Simulation summary

crystal  case  theory  remark  ruthenium-carbon distance in the activated complex (bond being broken) [angstrom]  TS imaginary mode frequency with a frozen slab (absolute value) [cm^-1]  net Bader charge of the adsorbate at the transition state [e]  E_ZPE(TS) − E_ZPE(IS) [eV]
reaction Ru(CH2CHCH2)2(cod)* → Ru(CH2CHCH2)2* + cod* on Ru(0001) precovered with 10.1 H per nm²  1.59 nm² cell, cod: 1,5-cyclooctadiene  rev-vdW-DF2  the search may have missed a lower arrangement of the layer; DFT didn't follow the whole path  2.67  46  -0.22  -0.19